AsSe [No. 14] by SCAN -> direction-averaged hole mass m_h (harmonic mean) 0.808 mₑ
RbLiGeF6 [P312] by DFT (r2SCAN) (remark: doubtful) -> direction-averaged hole mass m_h (harmonic mean) 7.916 mₑ